## CuAu(101)/zircon-type HfSiO4(101) interface
r2SCAN+rVV10 results
spacing: 2.30 Å

## Ta(110)/orthorhombic perovskite-type CaZrO3(001) interface
r2SCAN+rVV10 results
spacing: 1.99 Å

## Al(111)/zinc blende-type BAs(110) interface
r2SCAN+rVV10 results
spacing: 2.09 Å

## CuZn(110)/Sr-terminated orthorhombic perovskite-type SrHfO3(010) interface
r2SCAN+rVV10 results
spacing: 2.79 Å

## CuAu(101)/wurtzite-type GaN(10−10) interface
r2SCAN+rVV10 results
spacing: 2.24 Å

## Fe(110)/Al-terminated γ-LiAlO2-type LiAlO2(101) interface
r2SCAN+rVV10 results
spacing: 1.67 Å

## Ni(001)/Ti-terminated orthorhombic perovskite-type CaTiO3(010) interface
r2SCAN+rVV10 results
spacing: 1.62 Å

## Ni(111)/rock salt-type SrO(001) interface
r2SCAN+rVV10 results
spacing: 2.49 Å